Computed values

single Co adatom on the Ru(0001) surface alloy with 25 at.% Si in the outermost layer / transition-state theory on r²SCAN+rVV10 with PBEsol's prefactor (remark: not checked against measurements; the slab's magnetism may be an artefact; the added element's arrangement is assumed) / site-to-site jump frequency per path along the easiest direction at 25 °C 6.9e+07 s⁻¹ / site-to-site jump frequency per path along the easiest direction at 100 °C 6.5e+08 s⁻¹ / site-to-site jump frequency per path along the easiest direction at 250 °C 8.4e+09 s⁻¹ / site-to-site jump frequency per path along the easiest direction at 400 °C 3.5e+10 s⁻¹
a single Ir adatom on Cu(111) under 1.5% of biaxial compression / transition-state theory on RPBE with r²SCAN+rVV10's prefactor (remark: not checked against measurements) / site-to-site jump frequency per path along the easiest direction at 25 °C 6.2e+10 s⁻¹